DFT results

DFT (r2SCAN) run on 3R-silver aluminate, at p = 6 GPa finished: lowest zone-centre optic mode frequency (negative when imaginary) = 92.43 1/cm, isotropic average of the lattice thermal conductivity tensor at 300 K = 59.67 W/mK, lattice thermal conductivity perpendicular to the c axis at 300 K = 63.72 W/mK, c-axis lattice thermal conductivity at 300 K = 51.56 W/mK, isotropic average of the lattice thermal conductivity tensor at 300 K in the absence of isotopic disorder = 60.47 W/mK
DFT (r2SCAN) run on Rb₂YSbTe₄ [P2/m, monoclinic], keeping the K₂YSbTe₄ lattice finished: lowest zone-centre optic mode frequency (negative when imaginary) = 41.32 1/cm, orientationally averaged electronic relative permittivity εr,∞ = 8.267, polarization-averaged long-wavelength refractive index = 2.875
DFT (PBEsol) run on aluminum thiophosphate (AlPS₄) [I4̄, tetragonal] finished: lowest zone-centre optic mode frequency (negative when imaginary) = 101.0 1/cm, orientationally averaged electronic relative permittivity εr,∞ = 5.456, polarization-averaged long-wavelength refractive index = 2.336, double refraction (ne − no) = 0.037
DFT (r2SCAN) run on CuAsS [P-3m1], -0.8% biaxial strain in the (10-10) plane finished: lowest zone-centre optic mode frequency (negative when imaginary) = 55.65 1/cm
hybrid DFT (HSE06) run on MgZr₂Au₃ [P4/mmm, tetragonal], keeping the MgTi₂Au₃ lattice finished: lowest zone-centre optic mode frequency (negative when imaginary) = 71.40 1/cm
PET-OMAD-S (machine-learned potential) run on LiCuGa₂Se₄ [I4̄2m, tetragonal] finished: lowest zone-centre optic mode frequency (negative when imaginary) = 70.25 1/cm
DFT (r2SCAN) run on Al2GeSe [I-42d] finished: lowest zone-centre optic mode frequency (negative when imaginary) = 93.74 1/cm, isotropic average of the lattice thermal conductivity tensor at 300 K = 22.55 W/mK, lattice thermal conductivity perpendicular to the c axis at 300 K = 22.73 W/mK, c-axis lattice thermal conductivity at 300 K = 22.19 W/mK, isotropic average of the lattice thermal conductivity tensor at 300 K in the absence of isotopic disorder = 24.07 W/mK
hybrid DFT (HSE06) run on ordered Ta₀.₅Nb₀.₅Si₀.₅Ge₀.₅ [Pmm2, orthorhombic] finished: lowest zone-centre optic mode frequency (negative when imaginary) = 132.7 1/cm
DFT (LDA) run on KRbS [P6₃/mmc, hexagonal] finished: lowest zone-centre optic mode frequency (negative when imaginary) = 52.22 1/cm
DFT (PBEsol) run on Ti₄InC₂P [P6̄m2, hexagonal] finished: lowest zone-centre optic mode frequency (negative when imaginary) = 81.70 1/cm, 300 K lattice-scattering resistivity in the basal plane = 16.02 uOhm cm, c-axis ρe-ph at 300 K = 44.59 uOhm cm, dimensionless electron–phonon coupling λel-ph = 0.291, electronic mean free path at T = 300 K = 7.651 nm
rVV10 run on PtPdSe₄ [P2₁/c, monoclinic], +4.5% (001) biaxial strain, out-of-plane dimension fixed finished: lowest zone-centre optic mode frequency (negative when imaginary) = 16.72 1/cm
PET-OMat-S (machine-learned potential) run on Pb3SnSeTe3 [P4/mmm], +3% biaxial strain in the (001) plane, other dimensions held finished: lowest zone-centre optic mode frequency (negative when imaginary) = -64.52 1/cm
HSE03 run on In₄Au₄BiSb₃ [P4̄3m, cubic] finished: lowest zone-centre optic mode frequency (negative when imaginary) = 33.49 1/cm
DFT (LDA) run on manganese disilicide (MnSi₂) [P4/mmm, tetragonal] (remark: doubtful: differences from other cells or methods may come from unequal k-meshes, smearings or other settings) finished: lowest zone-centre optic mode frequency (negative when imaginary) = 245.6 1/cm
DFT (r2SCAN) run on strontium hafnate (SrHfO₃) [R3̄, rhombohedral], biaxial ε∥ = -1%, (0001) plane finished: lowest zone-centre optic mode frequency (negative when imaginary) = 116.1 1/cm, orientationally averaged electronic relative permittivity εr,∞ = 3.627, polarization-averaged long-wavelength refractive index = 1.904, double refraction (ne − no) = -0.079
DFT (r2SCAN) run on InGa2Al2As5 [Cm] finished: lowest zone-centre optic mode frequency (negative when imaginary) = 57.08 1/cm
DFT (PBEsol) run on VRuCoSi₃ [R3m, rhombohedral], at p = 12 GPa finished: lowest zone-centre optic mode frequency (negative when imaginary) = 160.4 1/cm
DFT (r2SCAN) run on ordered Si₀.₅Ge₀.₅O₂ [Pnc2, orthorhombic] finished: lowest zone-centre optic mode frequency (negative when imaginary) = 242.4 1/cm, isotropic average of the lattice thermal conductivity tensor at 300 K = 28.29 W/mK, isotropic average of the lattice thermal conductivity tensor at 300 K in the absence of isotopic disorder = 29.33 W/mK
HSE06+D3 run on LiH4WNS4 [I-4] finished: lowest zone-centre optic mode frequency (negative when imaginary) = -178.6 1/cm
DFT (r2SCAN) run on hexagonal Al₄SiC₄, uniaxial strain ∥ [112̄0]: +1.5% finished: lowest zone-centre optic mode frequency (negative when imaginary) = 84.70 1/cm, orientationally averaged electronic relative permittivity εr,∞ = 7.169, polarization-averaged long-wavelength refractive index = 2.678
hybrid DFT (HSE06) run on CdHgZn2S4 [Cm] finished: lowest zone-centre optic mode frequency (negative when imaginary) = 33.03 1/cm
DFT (r2SCAN) run on Zr₃Au₆Fe₂Co [C2/m, monoclinic] finished: lowest zone-centre optic mode frequency (negative when imaginary) = 46.34 1/cm
N12 run on MgAlGaSnAs₄ [I4̄, tetragonal] finished: lowest zone-centre optic mode frequency (negative when imaginary) = 73.44 1/cm
EAM (force field) run on MgAgAl₄ [C2/m, monoclinic], biaxial ε∥ = +1.6%, (001) plane finished: lowest zone-centre optic mode frequency (negative when imaginary) = 69.17 1/cm
DFT (r2SCAN) run on ZrPd2Au [I4/mmm], at 5 GPa finished: lowest zone-centre optic mode frequency (negative when imaginary) = 126.9 1/cm
SevenNet-0 (machine-learned potential) run on Ba₃InO [Pm3̄m, cubic] finished: lowest zone-centre optic mode frequency (negative when imaginary) = 46.13 1/cm
hybrid DFT (HSE06) run on R-phase bismuth ferrite, biaxial ε∥ = -2%, (101̄0) plane finished: lowest zone-centre optic mode frequency (negative when imaginary) = 70.15 1/cm
DFT (r2SCAN) run on Zr₅Ru [Cmmm, orthorhombic], keeping the Nb₅Ru lattice finished: lowest zone-centre optic mode frequency (negative when imaginary) = 63.09 1/cm
CHGNet 0.3.0 (machine-learned potential) run on Pb₂SnSTe₂ [P3m1, trigonal] finished: lowest zone-centre optic mode frequency (negative when imaginary) = 15.29 1/cm
DFT (PBEsol) run on BaCa₂Zn [P4/mmm, tetragonal] finished: lowest zone-centre optic mode frequency (negative when imaginary) = 40.64 1/cm
r2SCAN+D3(BJ) run on ordered InSe₂.₅S₀.₅ [P1, triclinic], uniaxial strain ∥ [001]: -1% finished: lowest zone-centre optic mode frequency (negative when imaginary) = 37.65 1/cm
DFT (PBEsol) run on ordered Cd₀.₅Mg₀.₅Se₀.₂₅Te₀.₇₅ [P3m1, trigonal], +4.5% shear, axes [11̄00] and [112̄0] finished: lowest zone-centre optic mode frequency (negative when imaginary) = 22.20 1/cm